Calculated properties

Calculations on the oxygen-vacancy–fluorine complex near the interface of m-HfO2(001) grown on a-SiO2 (0.7 Å into the monoclinic HfO2 from interface 1) with HSE (remark: one site in one model; not checked against measurements) yield a binding energy (positive if bound) relative to interstitial F 3.4 Å into the monoclinic HfO2 (Fermi level at the VBM of monoclinic HfO2) of 3.52 eV and a binding energy (positive if bound) relative to interstitial F 3.4 Å into the monoclinic HfO2 (Fermi level at mid-gap of monoclinic HfO2) of 3.52 eV.